compound, symmetry, method, result
BaMnAsF, "P4/nmm, #129", r²SCAN, one-dimensional rms displacement of Ba atoms at 0 K 0.038 Å; one-dimensional rms displacement of Mn atoms at 0 K 0.046 Å; one-dimensional rms displacement of As atoms at 0 K 0.043 Å; one-dimensional rms displacement of F atoms at 0 K 0.065 Å
Fe2P2O7, "P2_1/c, #14", r2SCAN+U, one-dimensional rms displacement of Fe atoms at 0 K 0.044 Å; one-dimensional rms displacement of P atoms at 0 K 0.040 Å; one-dimensional rms displacement of O atoms at 0 K 0.060 Å
Ba3CrZr2O9, C2/m, r2SCAN+U, one-dimensional rms displacement of Ba atoms at 0 K 0.035 Å; one-dimensional rms displacement of Cr atoms at 0 K 0.036 Å; one-dimensional rms displacement of Zr atoms at 0 K 0.031 Å; one-dimensional rms displacement of O atoms at 0 K 0.059 Å
C3H5AgOS2, "P2_1/c, #14", r2SCAN+rVV10, one-dimensional rms displacement of Ag atoms at 0 K 0.053 Å; one-dimensional rms displacement of H atoms at 0 K 0.152 Å; one-dimensional rms displacement of C atoms at 0 K 0.070 Å; one-dimensional rms displacement of O atoms at 0 K 0.069 Å; one-dimensional rms displacement of S atoms at 0 K 0.060 Å
Ba4BiAsO, I4mm, r2SCAN+rVV10, one-dimensional rms displacement of Ba atoms at 0 K 0.045 Å; one-dimensional rms displacement of Bi atoms at 0 K 0.038 Å; one-dimensional rms displacement of As atoms at 0 K 0.050 Å; one-dimensional rms displacement of O atoms at 0 K 0.065 Å
LaCu3Co4O12, "Im-3, #204", r2SCAN+U, one-dimensional rms displacement of La atoms at 0 K 0.028 Å; one-dimensional rms displacement of Cu atoms at 0 K 0.034 Å; one-dimensional rms displacement of Co atoms at 0 K 0.032 Å; one-dimensional rms displacement of O atoms at 0 K 0.050 Å
ordered CuGaTe1.5Se0.5, "C2, #5", r2SCAN+rVV10, one-dimensional rms displacement of Cu atoms at 0 K 0.051 Å; one-dimensional rms displacement of Ga atoms at 0 K 0.045 Å; one-dimensional rms displacement of Te atoms at 0 K 0.038 Å; one-dimensional rms displacement of Se atoms at 0 K 0.042 Å
CoMn2TiO6, "R3, #146", r2SCAN+U, one-dimensional rms displacement of Co atoms at 0 K 0.041 Å; one-dimensional rms displacement of Mn atoms at 0 K 0.039 Å; one-dimensional rms displacement of Ti atoms at 0 K 0.039 Å; one-dimensional rms displacement of O atoms at 0 K 0.054 Å
Hf7ZrO16, P1, r²SCAN, one-dimensional rms displacement of Hf atoms at 0 K 0.026 Å; one-dimensional rms displacement of Zr atoms at 0 K 0.031 Å; one-dimensional rms displacement of O atoms at 0 K 0.052 Å
Ba3TeSe2, "P-3m1, #164", r2SCAN+rVV10, one-dimensional rms displacement of Ba atoms at 0 K 0.040 Å; one-dimensional rms displacement of Te atoms at 0 K 0.041 Å; one-dimensional rms displacement of Se atoms at 0 K 0.047 Å
VO(PO4), P4/n, r2SCAN+rVV10, one-dimensional rms displacement of V atoms at 0 K 0.038 Å; one-dimensional rms displacement of P atoms at 0 K 0.039 Å; one-dimensional rms displacement of O atoms at 0 K 0.058 Å
Mn2FeGe5, "P-4n2, #118", r²SCAN, one-dimensional rms displacement of Mn atoms at 0 K 0.040 Å; one-dimensional rms displacement of Fe atoms at 0 K 0.040 Å; one-dimensional rms displacement of Ge atoms at 0 K 0.042 Å
PrPt3B, "P4mm, #99", r²SCAN, one-dimensional rms displacement of Pr atoms at 0 K 0.034 Å; one-dimensional rms displacement of Pt atoms at 0 K 0.030 Å; one-dimensional rms displacement of B atoms at 0 K 0.062 Å
NaI3O8, "P-4, #81", r²SCAN, one-dimensional rms displacement of Na atoms at 0 K 0.073 Å; one-dimensional rms displacement of I atoms at 0 K 0.038 Å; one-dimensional rms displacement of O atoms at 0 K 0.069 Å
Sr4PdO6, "R-3c, #167", r²SCAN, one-dimensional rms displacement of Sr atoms at 0 K 0.039 Å; one-dimensional rms displacement of Pd atoms at 0 K 0.030 Å; one-dimensional rms displacement of O atoms at 0 K 0.058 Å
Ba2Gd(BO3)2Cl, "P2_1/m, #11", r²SCAN, one-dimensional rms displacement of Ba atoms at 0 K 0.040 Å; one-dimensional rms displacement of Gd atoms at 0 K 0.031 Å; one-dimensional rms displacement of B atoms at 0 K 0.054 Å; one-dimensional rms displacement of O atoms at 0 K 0.063 Å; one-dimensional rms displacement of Cl atoms at 0 K 0.067 Å
PrNi2, Fd-3m, r²SCAN, one-dimensional rms displacement of Pr atoms at 0 K 0.038 Å; one-dimensional rms displacement of Ni atoms at 0 K 0.045 Å
Na3NpO4, "Fmmm, #69", r²SCAN, one-dimensional rms displacement of Na atoms at 0 K 0.067 Å; one-dimensional rms displacement of Np atoms at 0 K 0.027 Å; one-dimensional rms displacement of O atoms at 0 K 0.059 Å
Fe2As, "P4/nmm, #129", r²SCAN, one-dimensional rms displacement of Fe atoms at 0 K 0.046 Å; one-dimensional rms displacement of As atoms at 0 K 0.041 Å
CoGa3, P42/mnm, r²SCAN, one-dimensional rms displacement of Co atoms at 0 K 0.038 Å; one-dimensional rms displacement of Ga atoms at 0 K 0.048 Å
double perovskite La2ZnTiO6, -, r²SCAN, one-dimensional rms displacement of La atoms at 0 K 0.035 Å; one-dimensional rms displacement of Zn atoms at 0 K 0.041 Å; one-dimensional rms displacement of Ti atoms at 0 K 0.038 Å; one-dimensional rms displacement of O atoms at 0 K 0.058 Å
HfRh, "Pm-3m, #221", r²SCAN, one-dimensional rms displacement of Hf atoms at 0 K 0.032 Å; one-dimensional rms displacement of Rh atoms at 0 K 0.047 Å
MnAl2Te4, "I-42m, #121", r2SCAN+rVV10, one-dimensional rms displacement of Mn atoms at 0 K 0.052 Å; one-dimensional rms displacement of Al atoms at 0 K 0.055 Å; one-dimensional rms displacement of Te atoms at 0 K 0.042 Å
cubic double perovskite Sr2AlNbO6, -, r²SCAN, one-dimensional rms displacement of Sr atoms at 0 K 0.040 Å; one-dimensional rms displacement of Al atoms at 0 K 0.042 Å; one-dimensional rms displacement of Nb atoms at 0 K 0.030 Å; one-dimensional rms displacement of O atoms at 0 K 0.057 Å
2H-WSe2, -, r2SCAN+rVV10, one-dimensional rms displacement of W atoms at 0 K 0.027 Å; one-dimensional rms displacement of Se atoms at 0 K 0.036 Å
C6H14Cl4N4, "Pnnm, #58", r2SCAN+rVV10, one-dimensional rms displacement of C atoms at 0 K 0.061 Å; one-dimensional rms displacement of H atoms at 0 K 0.136 Å; one-dimensional rms displacement of N atoms at 0 K 0.065 Å; one-dimensional rms displacement of Cl atoms at 0 K 0.067 Å
Ba4Cu2Sc2O9, "Fmmm, #69", r²SCAN, one-dimensional rms displacement of Ba atoms at 0 K 0.037 Å; one-dimensional rms displacement of Cu atoms at 0 K 0.042 Å; one-dimensional rms displacement of Sc atoms at 0 K 0.041 Å; one-dimensional rms displacement of O atoms at 0 K 0.064 Å
CdS, "P6_3mc, #186", r2SCAN+rVV10, one-dimensional rms displacement of Cd atoms at 0 K 0.047 Å; one-dimensional rms displacement of S atoms at 0 K 0.054 Å
NiB4O7, "Cmcm, #63", r2SCAN+U, one-dimensional rms displacement of Ni atoms at 0 K 0.037 Å; one-dimensional rms displacement of B atoms at 0 K 0.048 Å; one-dimensional rms displacement of O atoms at 0 K 0.047 Å
Nb3Al2N, "P4_132, #213", r²SCAN, one-dimensional rms displacement of Nb atoms at 0 K 0.032 Å; one-dimensional rms displacement of Al atoms at 0 K 0.047 Å; one-dimensional rms displacement of N atoms at 0 K 0.051 Å
ordered Sr3.5Ca0.5PdO6, "R32, #155", r²SCAN, one-dimensional rms displacement of Sr atoms at 0 K 0.039 Å; one-dimensional rms displacement of Ca atoms at 0 K 0.044 Å; one-dimensional rms displacement of Pd atoms at 0 K 0.030 Å; one-dimensional rms displacement of O atoms at 0 K 0.057 Å
PtCr2O6, "Pnnm, #58", r2SCAN+U, one-dimensional rms displacement of Pt atoms at 0 K 0.025 Å; one-dimensional rms displacement of Cr atoms at 0 K 0.036 Å; one-dimensional rms displacement of O atoms at 0 K 0.051 Å